Simulation summary

the reaction Ni(tmeda)Cl2* + Al(CH3)2* → Ni(tmeda)Cl* + Al(CH3)2Cl* on Ni(111) (tmeda: tetramethylethylenediamine) was studied in harmonic transition-state theory on optB88-vdW//rev-vdW-DF2 (remark: the same calculation in rev-vdW-DF2 missed its lab check on barriers; the path may rise further; only an estimate, as no saddle converged), where its log10 of the site-normalized forward rate constant in s⁻¹ at unit coverages, 200 °C equals 13.0, its log10 of the site-normalized forward rate constant in s⁻¹ at unit coverages, 300 °C equals 13.1 and its log10 of the site-normalized forward rate constant in s⁻¹ at unit coverages, 400 °C equals 13.1.
The reaction In-O + HCl → In-Cl + H-O of one molecule with one In-O bond in In2O3 in non-crystalline form (at one 2.21 Å bond picked for a low transition state, with the attacked In bonded to 5 O, and the leaving O to 4 In at angles of 91°, 97° and 155° to the bond, in the product) was studied in r²SCAN+rVV10 (remark: a learned potential made the glass; other bonds change too; the molecule falls apart with no barrier), where its net Bader charge of the indium atom under attack equals 1.92 e, its partial charge (Bader) on the leaving O equals -1.30 e, its Bader charge on the Cl atom of the molecule equals -0.67 e and its partial charge (Bader) on the transferred H equals 0.62 e.
the aqueous cleavage of the Si-O bond of Si(OSiH3)2(OH)-OSiH3 (a cluster model of SiO2) by HF with HCl (3 further explicit waters, etchant at 1 mol/L, its parts already together, associative path) was studied in PBE0-D3(BJ)/SMD//B3LYP-D4 (remark: this method missed its lab check), where its Gibbs free energy change from the separated reactants to the second intermediate, an adduct, at 25 °C equals 56.8 kJ mol⁻¹ and its ΔG(TS3, H transfer) vs. separated reactants at 25 °C equals 55.3 kJ mol⁻¹.
A B-site vacancy adjacent to an As-on-B antisite (V(B)–As(B)) in cubic BAs (charge state -1) was studied in r²SCAN (remark: such values missed their lab check; one k-point can split like atoms by about 0.3 eV), where its As 3d binding energy shift relative to defect-free bulk in the initial-state approximation (single atom 1.2 Å from the defect centre) equals -0.84 eV, its As 3d binding energy shift relative to defect-free bulk in the initial-state approximation (single atom 1.6 Å from the defect centre) equals 0.47 eV, its initial-state As 3d BE shift vs. the perfect crystal (avg. of 2 atoms, 2.6 Å from defect center) equals -1.73 eV, its initial-state As 3d BE shift vs. the perfect crystal (avg. of 2 atoms, 2.9 Å from defect center) equals 0.29 eV, its As 3d binding energy shift relative to defect-free bulk in the initial-state approximation (single atom 3.5 Å from the defect centre) equals -1.12 eV and its As 3d binding energy shift relative to defect-free bulk in the initial-state approximation (single atom 3.9 Å from the defect centre) equals 0.21 eV.
Within r²SCAN, an In atom (bonded to 5 O and 1 H; to 6 O without the defect; 1.96 Å from the defect) at an O vacancy holding one H (charge -1; as H on metal; the missing O was bonded to 3 In; nearest metals In at 1.9 Å, In at 2.0 Å, In at 3.4 Å, In at 3.5 Å and Zn at 3.5 Å) in amorphous indium zinc oxide with an atomic In:Zn ratio of 5:1 (remark: such values missed their lab check, which had only other elements; a learned potential made the glass; it may ionize in a larger cell; metals trap two of the electrons, and in HSE06 such forms are almost never as stable as charge +1) is found to have a quadrupole coupling constant C_Q of ¹¹⁵In of -108 MHz and an EFG tensor asymmetry of 0.35.
Within optB88-vdW//rev-vdW-DF2, the net reaction IrH(PF3)4 (gas) + 4 N2O (gas) ⟶ Ir (solid) + 4 POF3 (gas) + 1/2 H2 (gas) + 4 N2 (gas) (remark: this method missed its lab check, putting depositions too far uphill) is found to have an electronic energy of reaction of -10.52 eV, a free energy of reaction, ΔGr, at 200 °C and a partial pressure of 1 bar for each gas of -13.06 eV, a free energy of reaction, ΔGr, at 300 °C and a partial pressure of 1 bar for each gas of -13.53 eV and a free energy of reaction, ΔGr, at 400 °C and a partial pressure of 1 bar for each gas of -14.00 eV.
Within transition-state theory with Eckart tunneling on PW6B95-D3(BJ)//ωB97X-D3(BJ), the metathesis reaction TaI5 + BCl3 → TaClI4 + BCl2I in the gas phase (remark: not checked against measurements) is found to have a common logarithm of the high-pressure limiting rate coefficient in cm³ molecule⁻¹ s⁻¹ at 100 °C of -16.5, a common logarithm of the high-pressure limiting rate coefficient in cm³ molecule⁻¹ s⁻¹ at 200 °C of -16.2, a common logarithm of the high-pressure limiting rate coefficient in cm³ molecule⁻¹ s⁻¹ at 300 °C of -16.0 and a common logarithm of the high-pressure limiting rate coefficient in cm³ molecule⁻¹ s⁻¹ at 400 °C of -15.8.
Within r²SCAN+rVV10, a Cr monomer on Pt(100) (remark: this method missed its lab check on barriers) is found to have an adatom migration barrier for hopping in the most favourable direction of 0.877 eV and an E_exch, barrier for swapping with a top-layer atom of 0.610 eV.
Within LAK ΔSCF on r²SCAN geometries, an O atom (neighbours Zn at 1.96 Å (which has 4 O), Zn at 1.97 Å (4 O), Zn at 2.09 Å (5 O), In at 2.10 Å (5 O)) in amorphous In-Zn oxide (In:Zn = 1:5) (defect-free, quenched sample 4) (remark: not checked against measurements; a learned potential made the glass) is found to have an O 1s core-level binding energy shift relative to the O average in the defect-free film of -0.42 eV.
Within HSE, a Zn substitutional on Ga adjacent to a Li substitutional on Ga (Zn(Ga)–Li(Ga)) in GaN (M_tot = 1 μ_B at q = 0, M_tot = 2 μ_B at q = -1, metastable state at q = 0) (remark: may be a broken-symmetry spin state) is found to have a generalized coordinate change ΔQ, charge states 0/-1 of 1.79 amu^½ Å and a maximum atomic displacement between charge states 0 and -1 of 0.22 angstrom.
Within r²SCAN+rVV10, one Ti adatom on freestanding perfect 1H-MoS2 monolayer with the in-plane lattice expanded by 4% biaxially (at its energetically most favourable site) is found to have an atom-to-midplane distance of the sheet of 0.00 angstrom, an electrons lost by Ti according to Bader charge analysis of 1.50 e, a Hirshfeld spin moment of Ti of 0.08 μ_B, a spin moment of the whole cell (N↑ − N↓) of 0.0 μ_B, a closest Ti–S distance of 2.36 angstrom and a closest Ti–Mo distance of 2.51 angstrom.
an adatom of Br on free-standing monolayer 2H-MoTe2 was studied in rev-vdW-DF2 (remark: a further charge may be stable), where its stable charge state at midgap Fermi level equals -1 e.